ωB97M-V//ωB97X-D3(BJ) gives gaseous Ta(O)H⁻ (anion of: hydridooxotantalum) a ground state multiplicity M of 2.
ωB97M-V//ωB97X-D3(BJ) predicts that gaseous Ir(allyl)2⁺ (cation of: bis(allyl)iridium) has a ground state multiplicity M of 1.
ωB97M-V//ωB97X-D3(BJ) predicts that gaseous Mo(NH2)2⁺ (cation of: diamidomolybdenum) has a ground state multiplicity M of 4.
ωB97M-V//PBE0-D3(BJ) gives gaseous FeCpI(CO)2 an electronic ground-state spin multiplicity of 1.
ωB97M-V//ωB97X-D3(BJ) gives gaseous InMeI⁺ (cation of: iodo(methyl)indium) a ground state multiplicity M of 1.
ωB97M-V//ωB97X-D3(BJ) gives gaseous ReO(OMe) (name: methoxooxorhenium) a ground state multiplicity M of 3.
ωB97M-V//ωB97X-D3(BJ) gives gaseous W(OSi(OH)(OSiH3)2)Cl4 a multiplicity of the most stable spin state of 2.
ωB97M-V//ωB97X-D3(BJ) predicts that gaseous PbBr⁻ (anion of: lead monobromide) has a ground state multiplicity M of 3.
ωB97M-V//PBE0-D3(BJ) predicts that gaseous Ag(NEtMe) has an electronic ground-state spin multiplicity of 1.
ωB97M-V//ωB97X-D3(BJ) predicts that gaseous CrBr3 (name: chromium tribromide) has a ground state multiplicity M of 4.
ωB97M-V//PBE0-D3(BJ) gives gaseous [CoBr2]2 (remark: spin-contaminated; a ground state's spin is unsure) an electronic ground-state spin multiplicity of 1.
ωB97M-V//ωB97X-D3(BJ) gives gaseous BH2(NH3)⁻ (in loosely held pieces, anion of: amminedihydridoboron) a ground state multiplicity M of 1.